Simulation summary

compound; space group; case; functional; remark; result
YPSe₃S; P1̄, #2; point defect Hᵢ, Δμ at the growth limit of lowest defect ΔH_f; r2SCAN+rVV10 with HSE06 band edges; further charges may be stable; "formation energy in the +1 charge state with the Fermi level at the valence band maximum 0.10 eV; formation energy in the 0 charge state with the Fermi level at the valence band maximum 1.70 eV; formation energy in the -1 charge state with the Fermi level at the valence band maximum 3.19 eV"
YPtSb (yttrium platinum antimonide); F4̄3m, #216; point defect Te_Sb, Δμ at the growth limit of lowest defect ΔH_f; r2SCAN with HSE06 band edges; further charges may be stable; "formation energy in the +1 charge state with the Fermi level at the valence band maximum 0.31 eV; formation energy in the 0 charge state with the Fermi level at the valence band maximum 1.10 eV"
ordered Mg₀.₈Zn₀.₂Se; R3m, #160; point defect Hᵢ, Δμ at the growth limit of lowest defect ΔH_f; r2SCAN+rVV10 with HSE06 band edges; -; "formation energy in the +1 charge state with the Fermi level at the valence band maximum 0.59 eV; formation energy in the 0 charge state with the Fermi level at the valence band maximum 2.71 eV; formation energy in the -1 charge state with the Fermi level at the valence band maximum 3.79 eV"
Ag₂ZnIn₂S₅ (silver zinc indium sulfide); Cm, #8; point defect V_S, 2a position (0.71, 0, 0.47), optimal growth conditions for forming this defect; r2SCAN with HSE06 band edges; -; "formation energy in the +2 charge state with the Fermi level at the valence band maximum 0.98 eV; formation energy in the 0 charge state with the Fermi level at the valence band maximum 1.10 eV; formation energy in the -1 charge state with the Fermi level at the valence band maximum 2.24 eV; formation energy in the -2 charge state with the Fermi level at the valence band maximum 3.82 eV"